Task: estimate the DFT-PBE result for cubic BAs (space group F-43m) (-2.4% biaxial strain in the (001) plane).
Answer: density 5.279 g/cm³, mean distance to the nearest neighbour 2.062 Å, shortest distance from B to its first shell of neighbours 2.062 Å, longest distance from B to its first shell of neighbours 2.062 Å and strain normal to the (001) plane 1.161 %
Experimentally, unstrained BAs (F-43m) has a density of 5.22 g/cm³.

Task: estimate the DFT-PBEsol result for zinc-blende beryllium sulphide (space group F-43m).
Answer: volume 14.2 Å³ per atom

Q: What does DFT-PBE give for Hf2CN (space group R-3m) (+0.5% uniaxial strain along [100])?
A: The mean transverse strain is -0.107 %.

Q: What does PET-OMat-S (machine-learned potential) give for Co3PbN (space group Pm-3m) (remark: without LO-TO splitting)?
A: The highest zone-center phonon frequency is 470 cm⁻¹.